{"formula": "CrB-type ZrSi", "case": "vacancy-mediated Si self-diffusion, path: the easiest", "xc": "r²SCAN on a learned potential's paths", "migration energy ΔE_m [eV]": 0.77}
{"formula": "wurtzite GaN", "sg": "P6₃mc", "case": "diffusion of interstitial Ta, triply positive", "xc": "r2SCAN", "remark": "In r2SCAN a form with the displaced host atom further from the guest, or the host further rearranged, lies up to 0.2 eV below the lowest compact form", "migration energy for two-dimensional diffusion in the (0 0 1) plane [eV]": 1.42, "three-dimensional diffusion barrier (upper limit) [eV]": 1.81}
{"formula": "monoclinic HfO₂", "case": "diffusion of interstitial H, singly positive", "xc": "RPA+ on r²SCAN's orbitals", "remark": "this method missed its lab check", "barrier height for (1 0 0) in-plane migration [eV]": 0.57}
{"formula": "hexagonal BN", "case": "diffusion of interstitial Mo, doubly positive, unpaired electrons: 2", "xc": "RPA+ on r²SCAN's orbitals", "remark": "this method missed its lab check", "barrier height for (0 0 1) in-plane migration [eV]": 1.57}
{"formula": "4H-SiC", "case": "diffusion of interstitial La, triply positive", "xc": "HSE06", "remark": "this method missed its lab check", "barrier height for (0 0 1) in-plane migration [eV]": 2.70}
{"formula": "α-quartz GeO₂", "sg": "P3₁21", "case": "diffusion of interstitial Au, singly positive", "xc": "r2SCAN", "migration energy along [0 0 1] [eV]": 0.65, "three-dimensional diffusion barrier (upper limit) [eV]": 1.18}
{"formula": "AlAs", "case": "Mg migration by the interstitial mechanism, zinc-blende, charge +2", "xc": "CCSD(T) embedded in RPA+", "energy barrier for migration in three dimensions [eV]": 1.08}
{"formula": "β-Si₃N₄", "case": "diffusion of interstitial O, net charge 0", "xc": "HSE06", "remark": "this method missed its lab check", "migration energy along the [0 0 1] direction [eV]": 1.34}
{"formula": "zinc blende GaSb", "sg": "F-43m", "case": "diffusion of interstitial Ta, singly positive, unpaired electrons: 2", "xc": "r2SCAN", "remark": "The search reached its limit of time before it had tried every likely hop, so a lower path is likelier than usual", "3D migration energy barrier E_m [eV]": 1.32}
{"formula": "zinc blende ZnS", "case": "diffusion of interstitial Si, net charge +4", "xc": "RPA+ on r²SCAN's orbitals", "remark": "In r2SCAN a form with the displaced host atom further from the guest, or the host further rearranged, lies up to 0.5 eV below the lowest compact form; this method missed its lab check", "energy barrier for migration in three dimensions [eV]": 2.42}
{"formula": "fluorite-type CaF₂", "sg": "Fm-3m", "case": "diffusion of Ca-site Ni via Ca vacancies, doubly negative, unpaired electrons: 2", "xc": "r2SCAN", "3D migration energy barrier E_m [eV]": 1.54, "energy at the top of the highest solute-atom jump [eV]": 1.47}
{"formula": "Bi₂Ba₂O₅", "sg": "P2₁/c", "case": "vacancy-mediated Ba self-diffusion, ion charge: 2, path: the easiest", "xc": "HSE06 on a learned potential's paths", "migration energy ΔE_m [eV]": 1.02}
{"formula": "bixbyite In₂O₃", "case": "diffusion of interstitial Mg, doubly positive", "xc": "RPA+ on r²SCAN's orbitals", "remark": "this method missed its lab check", "energy barrier for migration in three dimensions [eV]": 1.13}
{"formula": "wurtzite AlN", "sg": "P6₃mc", "case": "diffusion of interstitial Cl, singly negative", "xc": "HSE06", "remark": "r2SCAN's barrier changed by +0.32 eV from the smaller supercell to the larger, so it may not be converged in the cell's size", "migration energy for two-dimensional diffusion in the (0 0 1) plane [eV]": 1.12}
{"formula": "rutile TiO₂", "sg": "P4₂/mnm", "case": "diffusion of O-site S via O vacancies, doubly positive", "xc": "HSE06", "migration energy for two-dimensional diffusion in the (0 0 1) plane [eV]": 1.61, "energy at the top of the highest solute-atom jump [eV]": 0.30}
{"formula": "monoclinic ZrO₂", "case": "diffusion of interstitial Ga, triply positive", "xc": "CCSD(T) embedded in RPA+", "remark": "this method missed its lab check", "barrier height for (1 0 0) in-plane migration [eV]": 2.45}